First-principles data

When TiMo2VTe8 (Pmm2) is calculated with rev-vdW-DF2, the electronic density of states near the Fermi level (within about 0.4 eV) is 0.700 states/eV per atom, the spin polarization near EF is -4.53 % and the max. atomic spin moment ms is 0.431 μB.